compound	method	reaction energy with a CF radical [eV]
free H<sub>2</sub>(H<sub>3</sub>SiO)Si-OSiF<sub>3</sub>	CCSD(T) (Psi4, basis: cc-pV(T+d)Z)	-0.983